Calculated properties

Task: estimate the r²SCAN result for TlLa2VMo2O12 (P4/nbm).
Answer: density 5.71 g/cm³, energy above competing phases 52 meV/atom and cohesive energy 6.01 eV/atom

Task: estimate the Boltzmann equation in the hybrid HSE06 result for Ni₅Al₆O₁₄ (P1̄).
Answer: share of the lattice thermal conductivity that is tunnelling between modes at 300 K by the Boltzmann equation in HSE06 7.00 % and mean width of the phonons, as a share of their frequency, at 300 K by the Boltzmann equation in HSE06 1.00 %

Task: estimate the r2SCANh result for K2CdSnTeSeS2 (Cm).
Answer: computed band gap 2.9 eV

Task: estimate the r2SCAN+rVV10 result for BiCuSe₂ (Fd3̄m).
Answer: shear modulus 19 GPa and Young's modulus 52.4 GPa

Task: estimate the r²SCAN result for CuZnFe2S4 (I-42m).
Answer: energy of formation -0.6 eV per atom

Task: estimate the r²SCAN result for a (001) slab of Mn₅Fe₄Ge₂Se₅ (I4/mmm).
Answer: surface energy 0.3 J/m²

Q: What does HSE06 give for Pb2TiGeO6 (Fm-3m)?
A: The computed band gap is 3.5 eV.

Task: estimate the r2SCAN+U, with PBEsol+U's ε∞ result for MnTiO₄ (Cmmm).
Answer: static permittivity 46

Q: What does r²SCAN give for CaB₂O₄ (calcium metaborate) (P2₁/c)?
A: The computed band gap is 7.2 eV.

Q: What does r²SCAN give for TiV3C4 (R-3m) (spin-orbit: if heavy)?
A: The logarithmic mean energy of the phonons that couple in r2SCAN, with any correction for spin-orbit coupling is 29.5 meV, the London penetration depth without defects in r2SCAN, with any correction for spin-orbit coupling is 56 nm, the coherence length without defects in r2SCAN, with any correction for spin-orbit coupling is 19 nm, the spread of the superconducting gap over the Fermi surface in r2SCAN, with any correction for spin-orbit coupling is 63 % and the product of λ and the phonons' mean square energy in r2SCAN, with any correction for spin-orbit coupling is 1399 meV².

Task: estimate the HSE06 result for SnTa₂O₆ (P2/c).
Answer: computed least direct gap 3.23 eV and computed band gap with spin-orbit coupling 3.08 eV

Q: What does r²SCAN give for Zr₄BeB₇ (P6/mmm)?
A: The volume is 11 Å³ per atom.

Task: estimate the G0W0 from r2SCAN result for Ag₅CdSi (P4/mmm) (start: r²SCAN).
Answer: lifetime of electrons at 2 eV by G0W0 13.0 fs, inelastic mean free path of electrons at 2 eV by G0W0 13.3 nm, lifetime of holes at 2 eV by G0W0 8.9 fs, inelastic mean free path of holes at 2 eV by G0W0 7.3 nm and inelastic mean free path of electrons at 5 eV by G0W0 3.2 nm

Task: estimate the r²SCAN result for K₃Y₂ScS₆ (C2).
Answer: density 2.95 g/cm³ and cohesive energy 4.84 eV/atom

Q: What does r2SCAN+rVV10 give for Ba₃Sn₂O₅S₂ (I2₁3)?
A: The net moment is 0.0 μB per atom.

Task: estimate the r²SCAN result for a (201) slab of Y₃AlC₃ (Pnma).
Answer: surface energy 1.3 J/m²